Computed values

crystal, symmetry, method, formation energy [eV/atom]
FeLuSi, P-62m, PBEsol, -0.57
ordered HfTaS0.5Se3.5, P3m1, rev-vdW-DF2, -1.08